compound & space group & case & method & remark & result \\
\hline
Cl on O's site in amorphous In-Ga-Zn oxide (In:Ga:Zn = 2:1:1) & - & at an O site originally bonded to In at 2.02 Å, In at 2.06 Å, In at 2.12 Å, Fermi level at the conduction band minimum, against ½Cl2 and ½O2 & DD-PBE0 & a learned potential made the glass; not checked against measurements; one site in one model & formation energy (charge +1) 2.18 eV \\
InGaZnO4 & P2/m & Os on Ga's site, with its cations ordered, net spin 1 μB at charge +2 and 0 μB at charge +1 & r²SCAN & the spin is unsure; this method missed its lab check & transition level above valence band (+2/+1) 1.25 eV; transition level below conduction band (+2/+1) 0.54 eV \\
CoSi2 & No. 225 & B_i center & RPBE + defect scattering theory & not checked against measurements & residual resistivity in the dilute limit 8.43 μΩ cm per at.% \\
an O vacancy near the interface of amorphous Al2O3 on β-Ga2O3(-201) & - & 0.7 Å into the amorphous Al2O3 from interface 2, total charge 0, reaction: the O vacancy + H2 → 2 H on its cations & r²SCAN & one path at one site in one model; not checked against measurements & energy of the initial state relative to the neutral site alone and H2 in the gas 1.65 eV; energy of the transition state relative to the neutral site alone and H2 in the gas 1.90 eV; energy of the final state relative to the neutral site alone and H2 in the gas 0.11 eV \\
a-SiO2 slab with 4.1 surface OH per nm² & - & reaction [C2H3O2]* + MoOF4 → F* + [C2H3O2]MoOF3 at a full inhibitor layer of acetic acid (bound by AcOH + OH* → C2H3O2* + H2O; 3.4 per nm²), less one molecule per cell,, surface cell area 1.45 nm², p = 10 Pa & transition-state theory on optB88-vdW//r2SCAN+rVV10 & not checked against measurements; from a constrained structure, not a true saddle; one patch of a glass that a learned potential made; the slab has a lower form; with estimated vibrations & Arrhenius activation energy of the reaction from the adsorbed state (400 °C) 0.60 eV; log10 of the rate constant of the reaction from the adsorbed state in s⁻¹ (400 °C) 8.8; log10 of the reverse rate constant in s⁻¹ (400 °C) 7.9; log10 of the reaction probability per collision (400 °C) -1.7 \\
gaseous WCl3⁺ & - & triplet, cation of: tungsten trichloride & ωB97X-D3(BJ) & a ground state's spin is unsure & zero-point energy 0.101 eV \\
unpassivated Ir(111) surface & - & reaction F* + SiF3* → SiF4 (ligand's removal by a reducing agent's fragment; following SiF4 → SiF3* + F*; the grafted Si is bonded to one Ir of the surface), slab model with a 1.02 nm² lateral cell & r2SCAN+rVV10 & - & Bader charge of the reacting Si atom at the transition state 3.18 e; Bader charge of the reacting F atom at the transition state -0.84 e \\
the gas-phase dissociation BCl2(NMe3)⁺ → BCl(NMe3)⁺ + Cl & - & - & ωB97M-V//ωB97X-D3(BJ) & not checked against measurements & dissociation energy at 0 K 5.33 eV \\
electron-impact fragmentation of WF2(OH) gas into the positive ion WF2⁺ and the negative ion OH⁻ & - & - & CCSD(T)//ωB97X-D3(BJ) & not checked against measurements; a ground state's spin is unsure & thermochemical threshold energy at 0 K 11.06 eV \\
gas-phase ion-pair formation e⁻ + Ti(SMe)4 → Ti(SMe)3⁺ + SMe⁻ + e⁻ & - & - & B2GP-PLYP-D3(BJ)//ωB97X-D3(BJ) & not checked against measurements & thermochemical threshold energy at 0 K 8.22 eV \\
noncentrosymmetric orthorhombic Pca2₁ polymorph of HfO2 & - & (111) film, in-plane biaxial strain +1%, best (lowest) unconstrained path found for reversing P in 32 f.u. & GGA-PBEsol & not checked against measurements & switching barrier 59.2 meV per formula unit \\
Cu & No. 225 & Si impurity on the (111) surface, vicinal (332) face without reconstruction, 11.7 Å terraces separated by close-packed B ledges (triangular microfacets), one Si solute per 7.6 Å of ledge, replacing an outermost-layer Cu atom at the foot of the ledge & GGA-PBEsol & - & height above the unrelaxed step edge -2.04 Å; offset from the unrelaxed step edge towards the lower terrace 0.84 Å; shortest Si-Cu distance 2.44 Å \\
Pca2₁ ZrO2 with 6.25% Al on cation sites, compensated by vacancies on 1.56% of O sites & - & zero external stress, one Zr30Al2O63 SQS supercell, one domain, index 1 for the long axis and 3 for the polar axis, pointing along P relative to fluorite & LDA & not checked against measurements & elastic constant C44 65 GPa; elastic constant C55 43 GPa; elastic constant C66 99 GPa \\
In-Ga-O in the amorphous phase (In:Ga at. ratio 3:1) & - & O atom (neighbours In at 2.11 Å (which has 5 O), In at 2.11 Å (6 O), In at 2.22 Å (6 O)), melt-quench model no. 4, without defects, 1 eV smearing, energy calibration from the experimental ZnO peak position & LAK with a full core hole on r2SCAN geometries & not checked against measurements; a learned potential made the glass & peak cross-section of the O K-edge absorption (1st of 2 peaks) 1.11 Mb; peak cross-section of the O K-edge absorption (2nd of 2 peaks) 0.66 Mb \\
a-MgSiO3 & - & reaction Si-O + NH3 → Si-NH2 + H-O of one molecule with one Si-O bond, at one 1.61 Å bond picked as typical, with the attacked Si bonded to 4 O, and the leaving O to 1 Si and 3 Mg at angles of 82°, 99° and 113° to the bond, in the product & r2SCAN+rVV10 & a learned potential made the glass; other bonds change too; the attacked bond doesn't fully break & distance from the attacked Si to the leaving O 1.74 Å; distance from the attacked Si to the molecule's N 1.70 Å; distance from the molecule's N to the transferred H 3.70 Å; distance from the leaving O to the transferred H 1.03 Å \\
monoclinic (P21/c) Hf0.5Zr0.5O2 with Te on 12.5% of the cation sites & - & stress-free, one quasi-random Hf14Zr14Te4O64 cell & LDA & - & mean static permittivity (at fixed strain) 22.2; lowest principal static permittivity (at fixed strain) 19.1; middle principal static permittivity (at fixed strain) 22.8; highest principal static permittivity (at fixed strain) 24.8 \\
Pt & No. 225 & pure shear stress on the (111) plane in the [-1-12] direction & r²SCAN & a lower, probably false magnetic state was set aside; past the first instability in r2SCAN & distance between the Pt-Pt neighbours that the load stretches most (at 7% shear strain) 2.862 Å; distance between the Pt-Pt neighbours that the load stretches most (at 10.5% shear strain) 2.915 Å; distance between the Pt-Pt neighbours that the load stretches most (at 12.2% shear strain) 2.941 Å; distance between the Pt-Pt neighbours that the load stretches most (at 14% shear strain) 2.967 Å; distance between the Pt-Pt neighbours that the load stretches most (at 15.8% shear strain) 2.995 Å; distance between the Pt-Pt neighbours that the load stretches most (at 17.5% shear strain) 3.024 Å \\
RP-structured Sr5Ti4O13 & - & (001) film at -1% biaxial strain, space group Ccce, the ideal Ruddlesden-Popper cell's axes a ≤ b, single domain at 0 K and fixed strain & LDA & the same calculation in r2SCAN+rVV10 missed its lab check & mean static permittivity 96.4; static permittivity normal to the film 51.8; static permittivity along a 119; static permittivity along b 119; static permittivity along c 51.8 \\
F2/Si(100)-(2×1) with OH and H on opposite ends of each dimer and every OH on the same side of the row & - & coverage 0.85 per nm², reacted: split into 2 × F (on Si), 1 F-F bond opened & r2SCAN+rVV10 & not checked against measurements & reactive adsorption energy from the gas (negative if exothermic) -8.18 eV \\
amorphous Al2O3 with 7.2 OH per nm², carrying the product of O-H* + RuO4 → O-RuO3(OH)* & - & reaction RuO3(OH)* + H2 → (RuO3(OH)·H2)* (with its H-H bond parted), surface cell area 1.11 nm², p = 10 Pa & transition-state theory on rev-vdW-DF2//r2SCAN+rVV10 & not checked against measurements; one patch of a glass that a learned potential made; the slab has a lower form & log10 of the net rate per site in s⁻¹, ignoring competing reactions (150 °C) 1.9; log10 of the net rate per site in s⁻¹, ignoring competing reactions (250 °C) 2.1; log10 of the net rate per site in s⁻¹, ignoring competing reactions (350 °C) 2.3; log10 of the net rate per site in s⁻¹, ignoring competing reactions (450 °C) 2.4 \\
solid Cu2O & Pn-3m & etch reaction 1/2 Cu2O(s) + HCOOH(g) → Cu(HCOO)(g) + 0.5 H2O(g) & HSE06-D3(BJ)//r2SCAN+rVV10 & only r2SCAN+rVV10 has a lab check's verdict & overall reaction energy per atom removed 2.33 eV \\
amorphous 1:2:1 indium-gallium-zinc oxide & - & In atom (bonded to 5 O; 3.07 Å from the defect) at interstitial H (charge +1; as a hydroxyl; nearest metals Ga at 2.4 Å, Ga at 2.4 Å, Zn at 2.4 Å, Ga at 2.7 Å and Zn at 2.9 Å) & r²SCAN & such values missed their lab check, which had only other elements; a learned potential made the glass & quadrupole coupling C_Q of ¹¹⁵In -248 MHz; field-gradient asymmetry η 0.74 \\
Ru(0001), with a quarter layer of O in hcp hollows (2×2) & - & surface O atom (bonded to 3 Ru, and to Si of the adsorbate; 0.2 Å above the adsorbate-free surface's top heavy atom) beside reacted SiH(NMe2)3 (split into C6H18N3Si (on O) and H (on Ru)), coverage 0.99 per nm² & r2SCAN ΔSCF on r2SCAN+rVV10 geometries & its lab check passed, but had no case like this; other products may be lower & core-level O 1s binding energy (from the Fermi level, calibrated to one measured line) 531.31 eV \\
amorphous In-Ga-Zn oxide (In:Ga:Zn = 3:2:1) & - & In atom (neighbours O at 2.03, 2.05, 2.17, 2.21, 2.31 and 2.47 Å; nearest metal In at 3.07 Å; 4.82 Å from the defect) at an O vacancy (charge +1; the missing O was bonded to 2 In, 1 Ga and 1 Zn; nearest metals Ga at 2.0 Å, Zn at 2.5 Å, In at 2.7 Å, In at 3.1 Å and In at 3.6 Å) & HSE06 on r2SCAN geometries & a learned potential made the glass; it may ionize in a larger cell; this form is never the stable one in HSE06 & net s spin on the atom (in its PAW sphere) 0.006 electrons; net p spin on the atom (in its PAW sphere) 0.002 electrons; net d spin on the atom (in its PAW sphere) 0.000 electrons \\
amorphous In-Zn oxide (In:Zn = 1:3) & - & O atom (bonded to 2 In and 2 Zn; 3.42 Å from the defect) at an O vacancy (charge +2; the missing O was bonded to 2 In and 1 Zn; nearest metals In at 2.3 Å, Zn at 2.3 Å, In at 2.7 Å, Zn at 2.8 Å and Zn at 2.9 Å) & r²SCAN & not checked against measurements; a learned potential made the glass; without the cell's charged background, about 0.2 eV higher per unit of positive charge; with the core hole its sign may differ & initial-state O 1s binding-energy shift (relative to its element's mean in the defect-free film) 0.39 eV; initial-state O 1s binding-energy shift (relative to the same atom without the defect) 0.17 eV \\
formation of SiCl3* and dmap* from SiCl3OCH(CH2N(CH3)2)(CH3)* on the Si-terminated (111) facet of NiSi2 & - & dmap: 1-dimethylamino-2-propoxide & optB88-vdW//rev-vdW-DF2 & the same calculation in rev-vdW-DF2 missed its lab check; a lower path, on which other bonds change too, may exist; only an estimate, as no saddle converged & activation barrier from the adsorbed reactant 1.47 eV; energy of the transition state relative to the gas-phase reactant 0.20 eV \\
uncovered (111) face of aluminum & - & In atom (in C2H6In; bonded to 2 C, and to 2 Al of the surface) of reacted InMe3 (split into C2H6In (on Al) and CH3 (on Al)), areal coverage of 0.91 per square nanometer & RPBE ΔSCF on r2SCAN+rVV10 geometries & its lab check passed, but had no case like this; its calibration, in a metal, may not carry over; other products may be lower & core-level In 3d5/2 binding energy (from the Fermi level, calibrated to one measured line) 443.81 eV \\
freestanding anatase-phase (I41/amd) TiO2 nanosheet with (112) faces and 8 cation layers & - & clean surface & LDA on r2SCAN+rVV10 geometries & not checked against measurements & surface energy (mean of both faces) 1.09 J/m²; magnitude of the difference between its faces' vacuum levels 0.02 eV \\
amorphous In-Ga-Zn oxide (In:Ga:Zn = 4:1:1) & - & 12 Zn atoms, defect-free, quenched sample 2 & r2SCAN with semicore states & such values missed their lab check; a learned potential made the glass & mean size of the quadrupole coupling C_Q of ⁶⁷Zn (over all) 31.6 MHz; mean size of the quadrupole coupling C_Q of ⁶⁷Zn (over the 6 bonded to 4 O) 29.3 MHz; mean size of the quadrupole coupling C_Q of ⁶⁷Zn (over the 3 bonded to 5 O) 25.9 MHz \\
zinc-blende SiGe & No. 216 & Fe_i center, an ordered alloy, charge 0, spin 1, about Td symmetry, nucleus: Si with 4 Ge at 2.39 to 2.40 Å, 4.61 Å from the atom with the most spin, mean of 12 alike & PBEsol on HSE06 geometries & the isotropic part lacks core polarization & isotropic ²⁹Si hyperfine coupling a -3.57 MHz; axial ²⁹Si hyperfine coupling b (A∥ = a + 2b) -0.61 MHz \\
Pca2₁ HfO2 with 18.8% Sb on cation sites, compensated by vacancies on 4.69% of O sites & - & no applied stress, one SQS realization with cell contents Hf26Sb6O61 & GGA-PBEsol & not checked against measurements & mean optical permittivity 5.50 \\
gas-phase reaction Ru(acnac)3 → Ru(acnac)2 + acnac & - & acnac: 4-methylamino-3-penten-2-onato & r2SCAN-D4//PBE0-D3(BJ) & not checked against measurements & bond dissociation enthalpy at 298 K 334.1 kJ/mol \\